compound  space group  case  measured  theory  remark  result
RuCuBi$_2$O$_6$  R3  at 4 GPa  -  DFT-PBEsol  not the ground state  magnetic moment 0.24 Bohr magnetons per atom
NaGaAs  C2/m  at 1.5 GPa  -  DFT-HSE06  -  minimum optical phonon frequency ω$_{min}$ at the Γ point (imaginary modes negative) 83.24 1/cm
Eu$_2$Co$_4$AsP$_3$  Amm2  -  -  DFT-HSE06  doubtful  electronic DOS in a window of about ±0.2 eV centered on the Fermi energy 0.294 states/eV per atom
Ga2AlPSb2  I-4m2  on the lattice of Ga2AlAsSb2  -  PET-OMat-S (machine-learned potential)  -  minimum optical phonon frequency ω$_{min}$ at the Γ point (imaginary modes negative) 15.10 1/cm
Y$_3$NbRu$_4$  P4/mmm  -  -  PBEsol+DMFT  -  largest screened d-shell local moment in the paramagnetic phase 0.074 Bohr magnetons; maximum instantaneous local moment of a d shell 1.703 Bohr magnetons; quasi-particle mass in units of the bare band mass 1.120
MgSbO$_2$F  P2$_1$/m  -  -  r2SCAN+rVV10  -  volume per atom 13.0 Å3/atom
Cd$_3$Zn$_2$STe$_4$  Cm  -1.2% biaxial strain in the (010) plane  -  PET-MAD-S 1.6 (machine-learned potential)  -  volume per atom 29.9 Å3/atom
Li2SrPbP2  P-3m1  -  -  SevenNet-l3i5 (machine-learned potential)  -  C44 28.82 GPa; Poisson's ratio from the Hill-averaged bulk and shear moduli 0.251; longitudinal sound velocity v$_l$ (polycrystalline) 4.168 km s⁻¹; polycrystalline shear wave velocity 2.403 km s⁻¹; Debye temperature Θ$_D$ from the average sound velocity 287.1 K
Ge3Si  C2/m  -  -  DFT-r2SCAN  -  formation enthalpy 0.01 eV/atom
ZrTiNi$_2$Ge$_4$  P4mm  -  -  DFT (LDA)  -  electronic DOS in a window of about ±0.2 eV centered on the Fermi energy 0.667 states/eV per atom
Ti$_6$O  P-31m  -1% uniaxial strain along [11-20]  -  CHGNet 0.3.0 (machine-learned potential)  without LO-TO splitting  highest phonon wavenumber at q = 0 (without LO–TO splitting) 196 1/cm
ScCd2  P6/mmm  on the lattice of YCd2  -  DFT-HSE06  -  calculated band gap 0.00 eV
RbMgAgTe$_2$  I-4m2  -  -  DFT-r2SCAN  -  formation enthalpy -0.92 eV/atom
Si$_2$CN$_4$  Aea2  -1% biaxial strain in the (001) plane  -  DFT-HSE06  -  calculated lowest direct band-gap energy E$_{dir}$ 5.877 eV
BiSbNb$_2$O$_8$  P-1  -  -  SevenNet-l3i5+D3(BJ) (machine-learned potential)  -  isotropic shear modulus μ (Hill approximation) 40.39 GPa; polycrystalline Young's modulus (Hill) 101.5 GPa; maximum zone-centre vibrational frequency of the computational cell 861.1 1/cm; energy of mixing ΔE$_{mix}$ (reference states: BiNbO$_4$ and SbNbO$_4$, both in space group P-1) -5.628 meV per atom; Poisson's ratio from the Hill-averaged bulk and shear moduli 0.256; longitudinal sound velocity v$_l$ (polycrystalline) 4.364 km s⁻¹
hexagonal Ga2S3  P61  -  Ga2S3 (Cc): band gap = 2.8 eV  MS-B86bl  -  calculated band gap 2.32 eV